| Crystal | System | Method | Remark | Isotropic hyperfine constant a(²⁹Si) [MHz] | ²⁹Si anisotropic hyperfine parameter b (with A∥ = a + 2b) [MHz] |
|---|---|---|---|---|---|
| Si-I | C-F pair (Cᵢ–Fᵢ), charge 0, spin 1/2, about Cs symmetry, nucleus: Si with 4 Si at 2.34 to 2.36 Å, 3.32 Å from the atom with the most spin, mean of 2 alike | PBEsol on HSE06 geometries | sensitive to the k-mesh; the isotropic part lacks core polarization | -18.2 | -3.85 |